First-principles data

compound	space group	theory	result
PbGaF₇	No. 14	r2SCAN+rVV10	me* 0.47 mₑ
Co8Ge	I4/mmm	r2SCAN	incompressibility 191 GPa
InAlO₃ (112̄0)	No. 186	r2SCAN	surface energy per unit area 1.47 J/m^2
SrCa₂BiN	No. 123	PBEsol	V/N 24.4 Å³ per atom
SrGeTe2	R-3m	HSE06	theoretical minimum direct energy gap 2.17 eV; theoretical band-gap energy (incl. SOC) 1.92 eV
CuAlTe₂	No. 33	r2SCAN	E_f -0.42 eV atom⁻¹
Ni₆Ga₂O₉	No. 148	r2SCAN+U	net spin moment 0.00 μB per atom
K₂CuP	No. 63	r2SCAN+rVV10	modulus of rigidity 13 GPa; elastic modulus 34 GPa